Computed values

tetragonal CsKNa$_{2}$SeTe (#99) | PET-OMat-S (machine-learned potential) | bulk modulus: 15 GPa
rhombohedral Al$_{2}$CoTi(11$\bar{2}$0) slab (#166), film 5.5 angstroms in thickness | r2SCAN+rVV10 | net moment: 0.54 μB per atom
rhombohedral Fe$_{4}$Mn$_{3}$ (#146), Cu-on-Fe substitution (site 2 of 2), 1 out of 20 | MACE-MPA-0 (machine-learned potential) (remark: doubtful: the cells may differ in a second way, such as a distortion that only some of them made, so their differences needn't come from the stated change) | substitution energy: 0.60 eV
β-trisilicon tetranitride, Nb-on-Si substitution, dopant: Nb, 16.7% | AM05 (remark: doubtful) | net spin moment of the cell: 0.250 μB
MgCd2STe2 (Imm2), (010) surface, 13.2 Å film | TM | computed smallest direct gap: 1.638 eV
tetragonal HfPb$_{2}$Pt$_{5}$ (#139) | PET-OMat-S (machine-learned potential) (remark: doubtful: the cell and its end members may not have kept one structure) | energy of mixing from Hf3Pb and Pt3Pb in the Pm-3m structure: -219.6 meV/atom
MgScPd4Sn2 (R-3m), (11-20) surface, 6.8 Å film | PBEsol (remark: doubtful) | density of states within about 0.2 eV of the Fermi level: 0.507 states/eV per atom
tetragonal Ag$_{2}$AlBO$_{4}$(100) slab (#82), film 7.2 angstroms in thickness | HSE12s | computed smallest direct gap: 2.985 eV
trigonal N$_{4}$Y$_{3}$Zr$_{2}$ (#164), neutral vacant Zr site, vs. pure elements, 36 atoms/cell | r2SCAN | defect formation energy: 4.72 eV
cubic CaCrH$_{6}$Na (#216), Zn-on-Cr substitution, 1 out of 4 | HSE06 | computed widest gap near the Fermi level: 1.891 eV | computed gap between filled and empty levels: 0.000 eV | net spin moment of the cell: 10 μB | largest spin moment on one atom: 2.276 μB
trigonal Cd$_{3}$STe$_{2}$(11$\bar{2}$0) slab (#156), film 6.6 angstroms in thickness | r2SCAN+D3(BJ)-ATM | surface energy: 0.37 J/m²
tetragonal Ag$_{2}$HfZr (#99) | HSE12 | elastic constant C33: 151.8 GPa | elastic constant C44: 75.32 GPa | Poisson's ratio (Hill average): 0.293
monoclinic AsPSTe$_{2}$ (#12) | LDA | shear modulus (Hill average): 26.30 GPa | Young's modulus (Hill average): 65.33 GPa | highest zone-centre vibration of the computed cell: 303.9 cm⁻¹ | Poisson's ratio (Hill average): 0.242
orthorhombic CoFe$_{2}$Pt$_{3}$ (#65) | EAM (force field) | bulk modulus: 220 GPa
orthorhombic Ag$_{6}$Au$_{5}$Zn(001) slab (#71), film 12.0 angstroms in thickness | r2SCAN+D4 | work function: 4.53 eV
CaNb11Au4 (Immm), close pair | PET-OMAD-S (machine-learned potential) | interaction energy of the pair (negative for attraction): -0.516 eV